Calculated properties

Crystal & System & Method & Remark & Activation enthalpy at 298 K (from separated reactants, singlet path) [kJ/mol] \\
\hline
gas-phase oxidative addition of Si$_{2}$H$_{6}$ to Rh(Me-amd)(CO)$_{2}$, giving Rh(Me-amd)(SiH$_{3}$)$_{2}$(CO)$_{2}$ & Me-amd: N,N'-dimethylacetamidinate & PBE0-D3(BJ)//ωB97X-D3(BJ) & the same calculation in ωB97M-V missed its lab check on activation energies & 36.0 \\